PBEsol on r²SCAN geometries gives Ca impurity in cubic Mo3Al [Pm-3n] (chemical-potential range limited by precipitation of the pure elements or by vacancies forming spontaneously, without other compounds as competing phases) (remark: the same calculation in r2SCAN missed its lab check; this route is in doubt) an equilibrium activation energy for diffusion by the Mo vacancy mechanism, relative to its most stable site (Mo-rich limit) of 6.07 eV and a Q (V_Mo mechanism, equilibrium, Al-rich, from the most stable site) of 5.75 eV.

optB86b-vdW on r²SCAN geometries predicts that dissolved Be in MoN [Pnma] (rich limits set by the pure elements or spontaneous vacancies, ignoring other compounds) (remark: the same calculation in r2SCAN missed its lab check; the perfect host can distort, which makes this less sure; this route is in doubt) has an equilibrium activation energy for diffusion by the Mo vacancy mechanism, relative to its most stable site (Mo-rich limit) of 3.15 eV and a Q (V_Mo mechanism, equilibrium, N-rich, from the most stable site) of 2.08 eV.

optB86b-vdW on r²SCAN geometries predicts that Mn impurity in orthorhombic Mo2C [Pbcn] (chemical-potential range limited by precipitation of the pure elements or by vacancies forming spontaneously, without other compounds as competing phases) (remark: the same calculation in r2SCAN missed its lab check; this route is in doubt) has an equilibrium activation energy for diffusion by the Mo vacancy mechanism, relative to its most stable site (Mo-rich limit) of 5.24 eV and a Q (V_Mo mechanism, equilibrium, C-rich, from the most stable site) of 4.96 eV.

PBEsol on r²SCAN geometries gives Zr impurity in tetragonal MoSi2 [I4/mmm] (chemical-potential range limited by precipitation of the pure elements or by vacancies forming spontaneously, without other compounds as competing phases) (remark: the same calculation in r2SCAN missed its lab check; may not be converged with the cell's size; this route is in doubt) an equilibrium activation energy for diffusion by the Mo vacancy mechanism, relative to its most stable site (Mo-rich limit) of 9.73 eV and a Q (V_Mo mechanism, equilibrium, Si-rich, from the most stable site) of 7.93 eV.

optB86b-vdW on r²SCAN geometries gives Pd impurity in hexagonal MoC [P-6m2] (chemical-potential range limited by precipitation of the pure elements or by vacancies forming spontaneously, without other compounds as competing phases) (remark: the same calculation in r2SCAN missed its lab check) an equilibrium activation energy for diffusion by the Mo vacancy mechanism, relative to its most stable site (Mo-rich limit) of 8.66 eV and a Q (V_Mo mechanism, equilibrium, C-rich, from the most stable site) of 8.21 eV.